- am-InGaZnO4, Zn atom (bonded to 4 O at 1.91 to 2.18 Å), no defects, quench #5: HSE06 on r2SCAN geometries (remark: such values missed their lab check; a learned potential made the glass) ⁶⁷Zn quadrupole coupling constant (C_Q) 42.9 MHz